At the r2SCAN+rVV10 level, monoclinic Sr2Hf3S8 in C2/m shows an energy separation ΔE to the next valence band of 0.00 eV.